Relaxed structures from a DFT study of Mo(CH3NCH2)(N(CH3)2) adsorbed on Mo/Si-terminated tetragonal MoSi2(110)

They can include metastable forms and reference structures, such as a clean host or a free molecule. Learned potentials proposed many of the starting structures, and made any amorphous part.

A slab (C4H11Mo29N2Si56), relaxed in rev-vdW-DF2 with the first 42 atoms held:
102
Lattice="12.0174 0 0 -6.0044 10.4182 0 0 0 25" pbc="T T F"
Si 10.746 0.245 6
Mo 8.155 0.744 6
Si 5.564 1.243 6
Si 3.021 1.733 6
Mo 0.43 2.232 6
Si 9.857 2.732 6
Si 7.314 3.222 6
Mo 4.723 3.721 6
Si 2.132 4.22 6
Si -0.411 4.71 6
Mo -3.002 5.209 6
Si 6.424 5.708 6
Si 3.881 6.198 6
Mo 1.29 6.697 6
Si -1.301 7.197 6
Si -3.844 7.686 6
Mo 5.583 8.186 6
Si 2.992 8.685 6
Si 0.449 9.175 6
Mo -2.142 9.674 6
Si -4.733 10.173 6
Mo 0 0 8.274
Si 9.426 0.499 8.274
Si 6.884 0.989 8.274
Mo 4.293 1.488 8.274
Si 1.702 1.988 8.274
Si -0.841 2.477 8.274
Mo 8.585 2.977 8.274
Si 5.994 3.476 8.274
Si 3.451 3.966 8.274
Mo 0.86 4.465 8.274
Si -1.731 4.964 8.274
Si 7.744 5.454 8.274
Mo 5.153 5.953 8.274
Si 2.562 6.452 8.274
Si 0.019 6.942 8.274
Mo -2.572 7.441 8.274
Si 6.854 7.941 8.274
Si 4.312 8.431 8.274
Mo 1.721 8.93 8.274
Si -0.871 9.429 8.274
Si -3.413 9.919 8.274
Mo 8.158 0.757 10.549
Mo 0.432 2.233 10.512
Mo 9.012 5.195 10.522
Mo 1.287 6.681 10.496
Mo 5.585 8.2 10.496
Mo -2.141 9.689 10.524
Si 10.745 0.251 10.567
Si 5.569 1.247 10.608
Si 3.025 1.734 10.581
Si 9.855 2.731 10.58
Si 7.303 3.221 10.633
Mo 4.724 3.706 10.553
Si 2.132 4.214 10.559
Si -0.419 4.707 10.567
Si 6.42 5.718 10.555
Si 3.875 6.209 10.554
Si -1.303 7.188 10.553
Si -3.846 7.693 10.552
Si 2.999 8.676 10.555
Si 0.448 9.158 10.556
Si -4.726 10.175 10.564
Mo 0.009 0.013 12.711
Mo 0.855 4.457 12.71
Mo 5.137 6.017 12.699
Mo -2.579 7.436 12.697
Mo 1.734 8.866 12.695
Si 9.443 0.462 12.828
Si 6.897 0.793 12.833
Si 1.681 1.971 12.81
Si -0.825 2.498 12.816
Mo 8.581 3.008 12.845
Si 3.435 4.012 12.796
Si -1.758 4.97 12.831
Si 7.752 5.509 12.776
Si 2.536 6.434 12.808
Si 0.034 6.919 12.804
Si 6.831 7.965 12.803
Si 4.341 8.463 12.817
Si -0.901 9.357 12.801
Si -3.393 9.922 12.835
Mo 4.296 1.462 12.851
Si 5.943 3.654 12.949
Mo 6.491 2.059 14.74
N 4.447 1.624 15.044
N 8.276 3.087 15.074
H 7.703 5.106 15.338
H 3.503 3.493 15.387
H -0.862 10.037 15.402
H 9.647 1.487 15.505
C 5.182 0.652 15.764
H 7.97 1.082 15.831
C 8.72 1.949 15.883
C 3.632 2.517 15.874
C 8.274 4.328 15.861
H 2.636 2.067 16.036
H 9.305 4.701 16.004
H 5.113 0.741 16.859
H 8.816 2.205 16.949
H 4.105 2.674 16.861
H 7.818 4.164 16.855

A slab (C4H11Mo29N2Si56), relaxed in rev-vdW-DF2 with the first 42 atoms held:
102
Lattice="12.0174 0 0 -6.0044 10.4182 0 0 0 25" pbc="T T F"
Si 10.746 0.245 6
Mo 8.155 0.744 6
Si 5.564 1.243 6
Si 3.021 1.733 6
Mo 0.43 2.232 6
Si 9.857 2.732 6
Si 7.314 3.222 6
Mo 4.723 3.721 6
Si 2.132 4.22 6
Si -0.411 4.71 6
Mo -3.002 5.209 6
Si 6.424 5.708 6
Si 3.881 6.198 6
Mo 1.29 6.697 6
Si -1.301 7.197 6
Si -3.844 7.686 6
Mo 5.583 8.186 6
Si 2.992 8.685 6
Si 0.449 9.175 6
Mo -2.142 9.674 6
Si -4.733 10.173 6
Mo 0 0 8.274
Si 9.426 0.499 8.274
Si 6.884 0.989 8.274
Mo 4.293 1.488 8.274
Si 1.702 1.988 8.274
Si -0.841 2.477 8.274
Mo 8.585 2.977 8.274
Si 5.994 3.476 8.274
Si 3.451 3.966 8.274
Mo 0.86 4.465 8.274
Si -1.731 4.964 8.274
Si 7.744 5.454 8.274
Mo 5.153 5.953 8.274
Si 2.562 6.452 8.274
Si 0.019 6.942 8.274
Mo -2.572 7.441 8.274
Si 6.854 7.941 8.274
Si 4.312 8.431 8.274
Mo 1.721 8.93 8.274
Si -0.871 9.429 8.274
Si -3.413 9.919 8.274
Mo 8.159 0.74 10.507
Mo 0.428 2.233 10.504
Si 7.326 3.219 10.545
Mo -3.001 5.21 10.506
Mo 1.285 6.698 10.507
Mo 5.581 8.176 10.521
Mo -2.14 9.686 10.521
Si 10.743 0.243 10.564
Si 5.562 1.244 10.589
Si 3.023 1.734 10.589
Si 9.874 2.727 10.556
Mo 4.719 3.719 10.58
Si 2.128 4.221 10.57
Si -0.426 4.715 10.556
Si 6.426 5.709 10.588
Si 3.887 6.196 10.591
Si -1.301 7.2 10.564
Si -3.851 7.689 10.567
Si 2.996 8.68 10.567
Si 0.442 9.175 10.569
Si -4.728 10.173 10.565
Mo 8.611 2.967 12.688
Mo 0.826 4.471 12.698
Mo -2.573 7.46 12.706
Mo 1.716 8.921 12.711
Mo 6.01 10.414 12.706
Si 9.415 0.494 12.827
Si 6.952 0.957 12.799
Si 1.635 1.989 12.79
Si -0.819 2.476 12.833
Si 6.137 3.457 12.808
Si -1.761 4.978 12.845
Si 7.816 5.463 12.808
Mo 5.149 5.962 12.848
Si 2.506 6.47 12.781
Si 0.022 6.938 12.824
Si 6.819 7.968 12.833
Si 4.341 8.429 12.822
Si -0.907 9.43 12.832
Si -3.381 9.903 12.827
Mo 4.284 1.493 12.859
Si 3.33 3.99 12.928
Mo 4.931 3.672 14.791
N 4.251 1.691 15.045
N 4.939 5.744 15.076
H 2.927 6.345 15.322
H 6.329 1.236 15.377
H 2.164 1.881 15.378
H 6.997 6.196 15.519
C 5.469 1.796 15.761
H 6.583 4.512 15.757
C 3.894 6.439 15.835
C 3.059 1.473 15.869
C 6.159 5.571 15.871
H 4.132 7.516 15.928
H 2.909 0.39 16.026
H 5.368 1.751 16.856
H 3.17 1.957 16.857
H 5.983 5.73 16.947
H 3.792 6.014 16.851

A slab (C4H11Mo29N2Si56), relaxed in rev-vdW-DF2 with the first 42 atoms held:
102
Lattice="12.0174 0 0 -6.0044 10.4182 0 0 0 25" pbc="T T F"
Si 10.746 0.245 6
Mo 8.155 0.744 6
Si 5.564 1.243 6
Si 3.021 1.733 6
Mo 0.43 2.232 6
Si 9.857 2.732 6
Si 7.314 3.222 6
Mo 4.723 3.721 6
Si 2.132 4.22 6
Si -0.411 4.71 6
Mo -3.002 5.209 6
Si 6.424 5.708 6
Si 3.881 6.198 6
Mo 1.29 6.697 6
Si -1.301 7.197 6
Si -3.844 7.686 6
Mo 5.583 8.186 6
Si 2.992 8.685 6
Si 0.449 9.175 6
Mo -2.142 9.674 6
Si -4.733 10.173 6
Mo 0 0 8.274
Si 9.426 0.499 8.274
Si 6.884 0.989 8.274
Mo 4.293 1.488 8.274
Si 1.702 1.988 8.274
Si -0.841 2.477 8.274
Mo 8.585 2.977 8.274
Si 5.994 3.476 8.274
Si 3.451 3.966 8.274
Mo 0.86 4.465 8.274
Si -1.731 4.964 8.274
Si 7.744 5.454 8.274
Mo 5.153 5.953 8.274
Si 2.562 6.452 8.274
Si 0.019 6.942 8.274
Mo -2.572 7.441 8.274
Si 6.854 7.941 8.274
Si 4.312 8.431 8.274
Mo 1.721 8.93 8.274
Si -0.871 9.429 8.274
Si -3.413 9.919 8.274
Mo 8.158 0.729 10.52
Si 5.568 1.264 10.541
Mo 0.434 2.219 10.505
Mo 4.729 3.736 10.489
Si 2.14 4.211 10.546
Mo -3.001 5.209 10.515
Si 3.881 6.203 10.545
Mo 1.29 6.716 10.544
Mo 5.579 8.181 10.518
Si 10.738 0.246 10.562
Si 3.016 1.738 10.561
Si 9.864 2.722 10.553
Si 7.313 3.23 10.552
Si -0.41 4.694 10.553
Si 6.433 5.707 10.562
Si -1.296 7.189 10.617
Si -3.833 7.673 10.586
Si 2.987 8.689 10.585
Si 0.446 9.169 10.594
Mo -2.151 9.656 10.577
Si -4.732 10.16 10.576
Mo 4.313 1.585 12.681
Mo 8.593 2.979 12.692
Mo 0.877 4.415 12.69
Mo 5.145 5.968 12.695
Mo 5.994 10.402 12.698
Si 9.403 0.491 12.84
Si 6.918 1.098 12.786
Si 1.682 1.977 12.825
Si -0.827 2.45 12.816
Si 5.991 3.53 12.811
Si 3.477 3.994 12.794
Si -1.752 4.904 12.801
Si 7.752 5.453 12.835
Si 2.583 6.4 12.768
Si 6.847 7.934 12.79
Si 4.321 8.444 12.82
Si -0.832 9.661 12.783
Si 0.014 6.736 12.88
Mo -2.554 7.358 12.852
Mo 1.693 8.947 12.869
Si -3.461 10.079 13.065
Mo -0.442 8.264 14.597
N -2.537 8.223 14.877
C -3.277 9.497 14.919
N 1.579 8.692 15.115
H 2.319 6.711 15.329
H -4.304 9.321 15.305
H 6.954 0.28 15.51
H -2.791 10.242 15.583
C 2.396 7.691 15.818
H 3.462 7.991 15.835
C 1.607 9.925 15.933
H -2.221 6.464 16.034
H -3.895 7.063 16.047
H 2.629 10.346 15.972
C -2.836 7.379 16.052
H 2.061 7.582 16.869
H -2.654 7.933 16.992
H 1.294 9.711 16.975

A slab (C4H11Mo29N2Si56), relaxed in rev-vdW-DF2 with the first 42 atoms held:
102
Lattice="12.0174 0 0 -6.0044 10.4182 0 0 0 25" pbc="T T F"
Si 10.746 0.245 6
Mo 8.155 0.744 6
Si 5.564 1.243 6
Si 3.021 1.733 6
Mo 0.43 2.232 6
Si 9.857 2.732 6
Si 7.314 3.222 6
Mo 4.723 3.721 6
Si 2.132 4.22 6
Si -0.411 4.71 6
Mo -3.002 5.209 6
Si 6.424 5.708 6
Si 3.881 6.198 6
Mo 1.29 6.697 6
Si -1.301 7.197 6
Si -3.844 7.686 6
Mo 5.583 8.186 6
Si 2.992 8.685 6
Si 0.449 9.175 6
Mo -2.142 9.674 6
Si -4.733 10.173 6
Mo 0 0 8.274
Si 9.426 0.499 8.274
Si 6.884 0.989 8.274
Mo 4.293 1.488 8.274
Si 1.702 1.988 8.274
Si -0.841 2.477 8.274
Mo 8.585 2.977 8.274
Si 5.994 3.476 8.274
Si 3.451 3.966 8.274
Mo 0.86 4.465 8.274
Si -1.731 4.964 8.274
Si 7.744 5.454 8.274
Mo 5.153 5.953 8.274
Si 2.562 6.452 8.274
Si 0.019 6.942 8.274
Mo -2.572 7.441 8.274
Si 6.854 7.941 8.274
Si 4.312 8.431 8.274
Mo 1.721 8.93 8.274
Si -0.871 9.429 8.274
Si -3.413 9.919 8.274
Mo 0.429 2.221 10.526
Mo 4.725 3.712 10.492
Si 2.134 4.212 10.549
Mo -3.003 5.223 10.497
Si 3.88 6.185 10.548
Mo 1.288 6.711 10.522
Mo 5.58 8.191 10.542
Mo -2.142 9.675 10.528
Si 10.748 0.238 10.637
Mo 8.161 0.724 10.56
Si 5.564 1.242 10.551
Si 3.017 1.735 10.558
Si 9.853 2.744 10.551
Si 7.31 3.231 10.554
Si -0.414 4.717 10.55
Si 6.431 5.699 10.551
Si -1.298 7.197 10.568
Si -3.846 7.693 10.554
Si 2.992 8.687 10.612
Si 0.452 9.169 10.575
Si -4.739 10.176 10.602
Mo 4.297 1.504 12.698
Mo 8.578 3.032 12.701
Mo 0.858 4.454 12.688
Mo 5.16 5.911 12.693
Mo -2.583 7.443 12.707
Si 6.854 1.042 12.783
Si 1.726 2.031 12.812
Si -0.837 2.577 12.786
Si 5.967 3.475 12.814
Si 3.483 3.944 12.816
Si -1.751 5.001 12.814
Si 7.77 5.468 12.808
Si 2.528 6.363 12.788
Si 0.037 6.934 12.832
Si 6.875 7.9 12.78
Si 4.318 8.224 12.848
Si -0.909 9.424 12.84
Si -3.379 9.938 12.85
Mo 0.013 0.05 12.9
Si 9.417 0.709 12.922
Mo 1.719 8.908 12.871
Mo 3.693 9.567 14.648
C 0.086 0.954 14.987
N 5.748 10.005 15.022
N 1.735 9.025 15.158
H -0.698 1.672 15.267
H 6.925 0.56 15.39
H 1.061 1.2 15.436
H 2.397 7.025 15.513
H 6.441 8.082 15.561
H -4.355 9.382 15.709
C 6.594 9.133 15.846
H -0.202 9.648 15.802
C 0.853 9.982 15.847
H 0.683 7.314 15.889
C 1.694 7.762 15.925
H 6.341 9.257 16.914
H 1.129 10.067 16.916
H 1.942 7.944 16.989

A slab (C4H11Mo29N2Si56), relaxed in rev-vdW-DF2 with the first 42 atoms held:
102
Lattice="12.0174 0 0 -6.0044 10.4182 0 0 0 25" pbc="T T F"
Si 10.746 0.245 6
Mo 8.155 0.744 6
Si 5.564 1.243 6
Si 3.021 1.733 6
Mo 0.43 2.232 6
Si 9.857 2.732 6
Si 7.314 3.222 6
Mo 4.723 3.721 6
Si 2.132 4.22 6
Si -0.411 4.71 6
Mo -3.002 5.209 6
Si 6.424 5.708 6
Si 3.881 6.198 6
Mo 1.29 6.697 6
Si -1.301 7.197 6
Si -3.844 7.686 6
Mo 5.583 8.186 6
Si 2.992 8.685 6
Si 0.449 9.175 6
Mo -2.142 9.674 6
Si -4.733 10.173 6
Mo 0 0 8.274
Si 9.426 0.499 8.274
Si 6.884 0.989 8.274
Mo 4.293 1.488 8.274
Si 1.702 1.988 8.274
Si -0.841 2.477 8.274
Mo 8.585 2.977 8.274
Si 5.994 3.476 8.274
Si 3.451 3.966 8.274
Mo 0.86 4.465 8.274
Si -1.731 4.964 8.274
Si 7.744 5.454 8.274
Mo 5.153 5.953 8.274
Si 2.562 6.452 8.274
Si 0.019 6.942 8.274
Mo -2.572 7.441 8.274
Si 6.854 7.941 8.274
Si 4.312 8.431 8.274
Mo 1.721 8.93 8.274
Si -0.871 9.429 8.274
Si -3.413 9.919 8.274
Mo 8.151 0.729 10.5
Si 3.017 1.74 10.549
Mo 0.431 2.246 10.496
Mo 4.722 3.731 10.521
Mo -2.998 5.221 10.546
Mo 1.292 6.698 10.513
Mo -2.142 9.663 10.518
Si 10.741 0.253 10.557
Si 5.564 1.235 10.554
Si 9.863 2.722 10.555
Si 7.311 3.204 10.56
Si 2.135 4.222 10.557
Si -0.413 4.716 10.565
Si 6.427 5.71 10.605
Si 3.886 6.198 10.584
Si -1.303 7.198 10.577
Si -3.851 7.685 10.635
Mo 5.582 8.173 10.555
Si 2.995 8.68 10.566
Si 0.443 9.172 10.568
Si -4.739 10.181 10.554
Mo -0.016 0.059 12.704
Mo 4.281 1.486 12.693
Mo 8.6 2.916 12.699
Mo 0.873 4.478 12.708
Mo 1.72 8.921 12.713
Si 9.399 0.477 12.807
Si 6.899 0.969 12.811
Si 1.674 2.004 12.802
Si -0.81 2.512 12.818
Si 5.962 3.41 12.819
Si 3.461 3.961 12.802
Si -1.721 4.931 12.826
Si 7.759 5.255 12.829
Mo 5.161 5.92 12.835
Si 2.538 6.442 12.808
Si 0.035 6.965 12.809
Mo -2.571 7.484 12.845
Si 4.299 8.474 12.834
Si -0.896 9.441 12.832
Si -3.401 9.976 12.767
Si 6.802 8.114 12.94
Mo 7.384 6.556 14.728
H 4.526 5.587 14.809
N -2.836 7.606 15.092
C 5.317 6.256 15.306
H -3.68 9.547 15.308
H -1.914 5.72 15.51
H 5.64 3.573 15.648
H 4.813 7.102 15.794
C -2.95 8.89 15.801
H -1.976 9.413 15.826
C -1.938 6.746 15.901
H -0.905 7.143 15.872
N 6.306 5.541 16.002
C 6.13 4.176 16.441
H 7.106 3.726 16.67
H -3.282 8.724 16.844
H -2.266 6.723 16.957
H 5.494 4.134 17.342
